First-principles data

Ca2AlTiSi2O9F (P1) by r2SCAN meta-GGA → Ca root mean square displacement (1D RMSD) at 298 K 0.102 Å, Al root mean square displacement (1D RMSD) at 298 K 0.063 Å, Ti root mean square displacement (1D RMSD) at 298 K 0.060 Å, Si root mean square displacement (1D RMSD) at 298 K 0.059 Å, O root mean square displacement (1D RMSD) at 298 K 0.077 Å, F root mean square displacement (1D RMSD) at 298 K 0.082 Å
Bi4Ta2O11 (P-1) by r2SCAN meta-GGA → Bi root mean square displacement (1D RMSD) at 298 K 0.088 Å, Ta root mean square displacement (1D RMSD) at 298 K 0.069 Å, O root mean square displacement (1D RMSD) at 298 K 0.101 Å
La3Al5S12 (Ia-3d) by r2SCAN meta-GGA → La root mean square displacement (1D RMSD) at 298 K 0.087 Å, Al root mean square displacement (1D RMSD) at 298 K 0.087 Å, S root mean square displacement (1D RMSD) at 298 K 0.087 Å
Sr4As2Te (Fd-3m) by r²SCAN+rVV10 → Sr root mean square displacement (1D RMSD) at 298 K 0.140 Å, As root mean square displacement (1D RMSD) at 298 K 0.138 Å, Te root mean square displacement (1D RMSD) at 298 K 0.151 Å